Calculated properties

r2SCAN predicts that CuWTi [P4/nmm] (+3.6% equibiaxial strain in (110)) has a lattice constant a of 3.162 Å, a lattice constant c of 9.150 Å, a density of 10.74 g/cm³, a mean distance to the nearest neighbour of 2.606 Å, a shortest distance from Ti to its first shell of neighbours of 2.622 Å and a longest distance from Ti to its first shell of neighbours of 2.841 Å.
HSE06 gives Rb2SiH6 [Fm-3m] a theoretical band gap of 3.14 eV.
Stillinger-Weber (force field) gives ZnCd4S3Te2 [R3m] a lowest optical phonon at the zone centre (negative if imaginary) of 37.62 cm⁻¹.
r2SCAN-L predicts that RuPt [P4/mmm] has a density of states within about 0.2 eV of the Fermi level of 1.502 states/eV per atom and a mean Fermi velocity of 4.497 10⁵ m/s.